Computed values

crystal  symmetry  system  method  result
BeGe2P2  P2  -  r2SCAN+rVV10  total magnetic moment per atom 0.0 Bohr magnetons per atom
YAl4N5  R3m  -  r2SCAN  total magnetic moment per atom 0.0 Bohr magnetons per atom
(011) Y12FeCo4Pb surface  No. 71  -  r2SCAN  γ_surf 1.1 J/m²
Ca4YAl5O10  No. 14  non-spin-polarized  r2SCAN  ρ 3.57 g/cc; atomization energy per atom 5.92 eV atom⁻¹; total density of states (TDOS) at EF 0.049 per eV per atom
HfTe2  No. 166  -  rev-vdW-DF2  formation enthalpy -0.8 eV atom⁻¹
Cu2VO5  No. 58  -  r2SCAN+U  maximum local magnetic moment 0.67 μ_B
Ta7BiP  No. 129  -  r2SCAN+rVV10  ρ 14.99 g/cc; signed distance to the hull of all other phases (positive above) 156 meV/atom; atomization energy per atom 7.31 eV atom⁻¹; total density of states (TDOS) at EF 0.89 per eV per atom
CdZnSb2  P21/m  -  r2SCAN  modulus of elasticity in shear 19 GPa; Young's modulus (Y) 48 GPa
Zn2Ga3MoO8  No. 95  -  r2SCAN  calculated bandgap energy 1.1 eV
ReIrAl4  No. 65  -  r2SCAN  bulk modulus K 196 GPa
MnCu4C2S2  No. 2  -  r2SCAN+rVV10  volume 14 Å3/atom
La2Cr2B3  No. 2  -  r2SCAN  ρ 6.19 g/cc; signed distance to the hull of all other phases (positive above) 79 meV/atom; atomization energy per atom 5.05 eV atom⁻¹; total density of states (TDOS) at EF 0.67 per eV per atom
BaSeS2  P-421m  (101) surface  r2SCAN+rVV10  γ_surf 0.5 J/m²
Sr2Ga2Si3O9  No. 146  -  r2SCAN  ρ 3.61 g/cc; signed distance to the hull of all other phases (positive above) 194 meV/atom; atomization energy per atom 5.67 eV atom⁻¹
Fe9O10  P-1  -  r2SCAN+U  volume 10 Å3/atom
MgCr3Te6  No. 162  -  r2SCAN with spin-orbit coupling in second variation  orbital contribution μL to the moment of the most magnetic atom in r²SCAN 0.016 μ_B
W3RhP2  No. 11  -  r2SCAN+rVV10  volume 14 Å3/atom
LiInPo2  P-4m2  -  r2SCAN  formation enthalpy -0.6 eV atom⁻¹
Cs2SiH6  No. 225  -  r2SCAN  formation enthalpy -0.3 eV atom⁻¹
ZnSnSb2  No. 160  temperature: 300  a constant relaxation time in r2SCAN with spin-orbit coupling  Seebeck coefficient S at room temperature and zero doping -13 μV/K
CrNb2N3  No. 189  -  PBEsol+DMFT at 600 K with a fixed double counting  magnetic-ion share of the DMFT DOS at the gap edge where that share is smaller (0 if gapless or if a wide band sets the gap) 0.00 %
CaCu2O3  No. 15  -  r2SCANh  calculated minimum direct band gap 2.37 eV; ρ 5.21 g/cc; signed distance to the hull of all other phases (positive above) 44 meV/atom
TiTa7Fe4Ir6Sn8  No. 160  -  r2SCAN  total magnetic moment per atom 0.0 Bohr magnetons per atom
Sr2ReO4  I4/mmm  transition: Néel  HSE06 fit to orders, Monte Carlo  Néel temperature from HSE06 energy mapping 601 K